{"formula": "HZO (HfZrO4)", "sg": "Pc", "case": "Ga–Al complex (Ga_Hf–Al_Zr), polar orthorhombic phase, Hf and Zr in alternate (001) planes, charge -1, spin 1/2, about C1 symmetry, nucleus: Al with 6 O at 1.92 to 2.00 Å, part of the defect, 1.95 Å from the atom with the most spin", "xc": "HSE06 hybrid DFT", "remark": "this charge is never the stable one", "²⁷Al CQ [MHz]": 2.85, "quadrupole asymmetry parameter": 0.65, "Voronoi atomic spin population ρ [electrons]": -0.007, "s-orbital spin population in the atom's PAW sphere [electrons]": -0.003, "integrated p spin density inside the atomic PAW sphere [electrons]": -0.004, "Nd↑ − Nd↓ in the atom's PAW sphere [electrons]": -0.001}
{"formula": "a Ge dangling bond (backed by three O) near the interface of nitrided GeO2 on Ge(001)", "case": "5.1 Å into the amorphous GeO2 from interface 1, total charge 0, reaction: Ge• + HF → Ge-F + H", "xc": "RPBE", "remark": "one path at one site in one model; the released atom ends up bonded, not free; not checked against measurements", "ETS − EIS [eV]": 1.69, "reverse barrier [eV]": 1.57, "energy change of the reaction (products minus reactants) [eV]": 0.12}
{"formula": "wurtzite gallium nitride", "case": "vacancy–Sc complex (V_N–Sc_Ga), charge -1, spin 1, about Cs symmetry, nucleus: Ga with 3 N at 1.99 to 2.00 Å, 2.87 Å from the atom with the most spin", "xc": "r2SCAN on HSE06 geometries", "remark": "the ground state is unsure; the isotropic part lacks core polarization; in a test radical the isotropic part was over 25% off the all-electron value", "A_iso(⁶⁹Ga) [MHz]": 734, "⁶⁹Ga anisotropic hyperfine parameter b (A∥ = a + 2b) [MHz]": 25.1}
{"formula": "an As dangling bond (backed by one As, one Ga and one In) with added NH2 near the interface of Al2O3 on As-terminated In0.5Ga0.5As(001)", "case": "1.3 Å into the In0.5Ga0.5As from interface 2, the lower As-terminated (001) face of In0.5Ga0.5As against Al2O3", "xc": "r2SCAN meta-GGA", "remark": "one site in one model; the site was built around H, so may be tight; a lower structure may be missing; the passivant also bonds to other atoms; the defect moves or rebonds away from this site; its depth differs with its charge; not checked against measurements", "NH2 binding energy (positive = bound) vs. the free radical, charge state -1 before and after [eV]": 2.14}
{"formula": "alpha-Al2O3", "sg": "R-3c", "case": "Mg on Al's site next to Zn on Al's site, charge -1, spin 1/2, about C1 symmetry, nucleus: Zn with 6 O at 1.92 to 2.13 Å, part of the defect, 2.08 Å from the atom with the most spin", "xc": "HSE06 hybrid DFT", "remark": "HSE06, which gave the structure, may spread the hole too far; the isotropic part lacks core polarization", "isotropic hyperfine coupling constant of ⁶⁷Zn [MHz]": -53.2, "⁶⁷Zn dipolar hyperfine coupling T (A∥ = a_iso + 2T) [MHz]": 14.0}
{"formula": "Si3H8 adsorbed on Si-terminated tetragonal WSi2(112) precovered with 6.4 Br per nm²", "case": "1.24 nm² cell", "xc": "rev-vdW-DF2", "remark": "the surface itself rearranges; the layer has a lower arrangement that the search missed", "longest Si–H bond in the adsorbed species [angstrom]": 1.50, "r(Si–Si) within the adsorbate [angstrom]": 2.35}
{"formula": "thermal ALD of CuAl2 on Al/Cu-terminated θ-CuAl2(101) from Cu(hfac)(cod), then Al(CH3)3", "case": "doses: 10 Pa for 2 s then 100 Pa for 10 s, with 5 s purges, cod: 1,5-cyclooctadiene, hfac: hexafluoroacetylacetonate", "xc": "a mean-field microkinetic model on r2SCAN+rVV10//rev-vdW-DF2 (worse than guessing on published processes)", "remark": "this model missed its lab check; the precursor already loosens a ligand as it lands; the model has no sink for the precursor's carbon, so any that stays limits growth; saturation is unsure, as dense layers rebuild the surface; no growth of CuAl2, with solid C favoured; that may be false, as this functional puts deposition too far uphill; the co-reactant alone keeps depositing its own metal", "net Al loading per cycle at T = 200 °C [atoms/nm²]": 0.00, "net Cu loading per cycle at T = 200 °C [atoms/nm²]": 0.00, "net Al loading per cycle at T = 300 °C [atoms/nm²]": 0.00, "net Cu loading per cycle at T = 300 °C [atoms/nm²]": 0.00, "net Al loading per cycle at T = 400 °C [atoms/nm²]": 0.00, "net Cu loading per cycle at T = 400 °C [atoms/nm²]": 0.00}
{"formula": "amorphous indium-zinc oxide (2:1 In:Zn)", "case": "O atom (neighbours Zn at 1.98 Å (which has 4 O), In at 2.20 Å (6 O), In at 2.26 Å (5 O), Zn at 2.27 Å (5 O)), non-defective cell, melt-quench realization 4, spectrum broadened by 1 eV, photon energies calibrated using the experimental ZnO peak", "xc": "r2SCAN with a full core hole", "remark": "not checked against measurements; a learned potential made the glass", "O K-edge absorption cross section at the 1st of 3 peaks [Mb]": 1.19, "oxygen K-edge photoabsorption cross section at peak 2 of 3 [Mb]": 0.76, "σ_abs at the 3rd of 3 O K-edge peaks [Mb]": 0.34}
{"formula": "a regular O atom (as a self-trapping site) near the interface of amorphous HfO2 on amorphous InGaZn4O7", "case": "3.7 Å into the amorphous HfO2 from interface 1, at a site bonded to 2 Hf", "xc": "HSE06 hybrid DFT", "remark": "one site in one model", "integrated spin density in charge state 0 [μ_B]": 0.00}
{"formula": "wurtzite-type AlN with magnesium substituted on 8.33% and hafnium on 8.33% of the cation sites", "case": "(0001) film, +2% biaxial strain, Al40Mg4Hf4N48 SQS cell, homogeneous polarization switching via the h-BN-like structure", "xc": "HSE06 on r2SCAN+rVV10 geometries", "remark": "not checked against measurements", "ferroelectric switching barrier [meV per formula unit]": 193.1}
{"formula": "O_i in amorphous InGaZnO4 generated with a cooling rate of 270 K/ps", "case": "at a site where it rests at charge 0 as a peroxide ion, with O bonded to Zn at 2.01 Å, Zn at 2.05 Å, In at 2.34 Å, and O bonded to Zn at 2.06 Å, Ga at 2.14 Å", "xc": "HSE06 hybrid DFT", "remark": "a learned potential made the glass; not checked against measurements, and a related check on crystals missed; a single hole may be bound too weakly; one site in one model; includes a lasting rearrangement of the glass; a lower form of another sort isn't counted", "E_CBM - E(-1/0) [eV]": 0.52, "E(-1/0) - E_VBM [eV]": 1.87}
{"formula": "α-In2Se3-type In2Se2Te QL, atomic order Se-In-Se-In-Te (bottom first)", "case": "reversed form (fourfold metal above) on the polar form's lattice, polar form being the one with its fourfold metal below", "xc": "r2SCAN meta-GGA", "remark": "not checked against measurements", "ΔE relative to the polar phase [meV per 5-atom cell]": -4.10, "electrostatic potential jump across the slab, top minus bottom vacuum [V]": 1.497}
{"formula": "Al(CH3)2Cl + (CH3)3CNH2 → Al((CH3)3CNH)(CH3)2 + HCl (protonolysis, gas phase)", "xc": "ωB97X-D3(BJ)", "distance between the Al and Cl atoms of the reacting bond in the first reactant [angstrom]": 2.11, "Mayer bond index for the Al-Cl bond that reacts in the first reactant": 1.14, "Al Hirshfeld charge (first reactant) [e]": 0.58, "internuclear distance of the reacting H–N bond in the second reactant [angstrom]": 1.02, "Mayer bond order (MBO) of the reactive H–N bond in the second reactant": 0.99}
{"formula": "Cu", "sg": "Fm-3m", "case": "Rh-N pair (Rh on Cu's site and interstitial N), 108-site supercell", "xc": "r2SCAN meta-GGA", "remark": "not checked against measurements", "Eb of the most stable configuration found (Eb > 0 for attraction) [eV]": 0.118}
{"formula": "wurtzite aluminum nitride", "sg": "P63mc", "case": "H–vacancy complex (H_i–V_N), charge -2, Cs symmetry, local vibrational mode: the 2nd highest of 3", "xc": "r2SCAN meta-GGA", "mode kinetic energy fraction on the defect H": 0.95, "angle between the c axis and the displacement of the defect H atom [deg]": 69}
{"formula": "cubic titanium nitride (TiN)", "sg": "Fm-3m", "case": "(100) cleavage through a layer of substitutional Mn on Ti sites, 1 Mn per 4 primitive 2D cells (2.79 nm⁻²), neutral cell, cleavage plane between layers 2.12 Å apart, both faces expose Ti and N", "xc": "PBEsol on rescaled r2SCAN geometries", "remark": "not checked against measurements", "change in relaxed work of separation per Mn atom (bulk-to-surface segregation energy, negative if embrittling) [eV]": -0.37, "relative change in relaxed work of separation with respect to the pure crystal [%]": -5.7, "relaxed cleavage energy (sum over both faces) [J/m2]": 2.81}
{"formula": "aqueous cleavage of the Si-P bond of Si(OH)3-PH2 (a cluster model of phosphorus-doped silicon) by F⁻", "case": "explicit solvation by 3 further H2O, 1 mol dm⁻³ etchant, by an associative mechanism", "xc": "LC-ωPBE-D3(BJ)/SMD//B3LYP-D4", "remark": "this method missed its lab check", "free energy of the product complex with respect to the isolated reactants at 25 °C [kJ/mol]": -39.9}
{"formula": "F-43m GaAs host with calcium incorporated at 3.12% of the gallium lattice positions (6.9×10²⁰ cm⁻³)", "case": "periodic dopants in charge state q = 0, undoped lattice parameters from r2SCAN, w/o SOC", "xc": "LAK on r2SCAN geometries", "remark": "not checked against measurements", "valence band maximum relative to the Fermi level in the undoped crystal with the same hole density and a uniform neutralising background [eV]": 0.221}
{"formula": "O vacancy holding one H in amorphous Sn-Zn oxide (Sn:Zn = 2:1)", "case": "H attached to Zn (1.59 Å) and a second Zn (1.75 Å), 2.52 Å from the closest O, charge state q = 0", "xc": "r2SCAN meta-GGA", "remark": "a learned potential made the glass", "Bader charge on H [e]": -0.41}
{"formula": "cubic ruthenium aluminide (RuAl)", "sg": "Pm-3m", "case": "vacancy-mediated migration of Zr, at an Al lattice site with a paired Al vacancy, rich limits bounded by the pure elements or by spontaneously forming vacancies, no competing compounds included", "xc": "r2SCAN meta-GGA", "remark": "this method missed its lab check; a structure wasn't relaxed in its final electronic state; an upper bound; the vacancy wasn't relaxed in its final electronic state; diffusion in real samples may be far faster", "activation energy for diffusion including vacancy formation in the ruthenium-rich limit [eV]": 5.65, "activation energy for diffusion including vacancy formation in the aluminum-rich limit [eV]": 7.07}
{"formula": "amorphous indium-gallium oxide (2:1 In:Ga)", "case": "O atom (bonded to 3 In at 2.03 to 2.09 Å), quenched, defect-free, sample ID 5", "xc": "r2SCAN with semicore states", "remark": "such values missed their lab check; a learned potential made the glass", "electric quadrupole coupling constant C_Q of the O-17 nucleus [MHz]": 5.60}
{"formula": "hydroxylated monoclinic ZrO2(-111), with 2.3 terminal OH, 2.3 bridging OH and 2.3 H2O per nm²", "case": "etch step *Zr + *OH + HF(g) + H2O(g) → *Zr-F + H2O(g) + H2O(g) (HF turning OH into H2O, with H2O as the proton's relay), 1.33 nm² cell", "xc": "HSE06-D3(BJ)//r2SCAN+rVV10", "remark": "not checked against measurements; a better way to the gas may need less; no saddle was found; the barrier from the intact adsorbed state is unknown", "overall energy barrier (largest increase from any state to a subsequent one, including desorption) [eV]": 1.80}
{"formula": "gas-phase oxidative-addition pathway from RhCl3 + H2O to RhH(OH)Cl3", "xc": "transition-state theory with Eckart tunneling on ωB97M-V//ωB97X-D3(BJ)", "remark": "this method missed its lab check on rates; a ground state's spin is unsure; needs a change of spin, so may be far slower; may be far slower at low pressure; a path in another spin may be far faster", "log10 k (k in cm³ molecule⁻¹ s⁻¹, 100 °C, triplet path, high-pressure limit)": -34.4, "log10 k (k in cm³ molecule⁻¹ s⁻¹, 200 °C, triplet path, high-pressure limit)": -29.8, "log10 k (k in cm³ molecule⁻¹ s⁻¹, 300 °C, triplet path, high-pressure limit)": -26.7, "log10 k (k in cm³ molecule⁻¹ s⁻¹, 400 °C, triplet path, high-pressure limit)": -24.5}
{"formula": "tetragonal ruthenium dioxide (RuO2)", "sg": "P42/mnm", "case": "cleavage along the (110) plane, rutile phase, oxygen termination on both faces, cut through a 0.70 Å interlayer gap", "xc": "r2SCAN meta-GGA", "number of broken bonds per unit area [per nm²]": 10.2, "longitudinal elastic constant normal to the plane [GPa]": 540}